{"formula": "cubic ordered Zn₀.₅Cd₀.₅Ga₂O₄", "sg": "No. 216", "case": "(001) in-plane biaxial strain of -4.5%", "xc": "SevenNet-l3i5 (machine-learned potential)", "cell volume per atom [A^3/atom]": 11.1}
{"formula": "orthorhombic titanium orthosilicate (TiSiO₄)", "sg": "No. 65", "case": "(001) in-plane biaxial strain of +1.6%", "xc": "DFT-PBE", "strain energy [meV/atom]": 5.378, "mean in-plane stress (negative in compression) [GPa]": 5.935}
{"formula": "anatase hafnium oxide", "xc": "DFT (r2SCAN)", "calculated energy gap [eV]": 5.07, "experimental value": "HfO2 (phase not stated): band gap 5.6 eV (approximate, gate dielectric)"}
{"formula": "CuTiSn", "sg": "P63mc", "xc": "PET-OMat-S (machine-learned potential)", "formation energy from the elements [eV atom⁻¹]": -0.22}
{"formula": "trigonal TaHfS₃Te", "sg": "No. 156", "case": "0.5 GPa", "xc": "DFT-PBE", "near-Fermi-level density of states (DOS, window half-width ≈ 0.2 eV) [states/eV per atom]": 0.527}
{"formula": "tetragonal InBP₂", "sg": "No. 115", "xc": "DFT-PBEsol", "remark": "doubtful: the gap is so narrow that the bands may be crossed or inverted", "calculated lowest direct band-gap energy E_dir [eV]": 0.422}
{"formula": "PbTi2ZrO6", "sg": "P4/mmm", "xc": "DFT-PBE", "near-Fermi-level density of states (DOS, window half-width ≈ 0.2 eV) [states/eV per atom]": 0.322}
{"formula": "simple cubic tin", "xc": "DFT-PBEsol", "near-Fermi-level density of states (DOS, window half-width ≈ 0.4 eV) [states/eV per atom]": 0.553, "highest zone-center phonon frequency of the computed cell [cm^-1]": 118.3}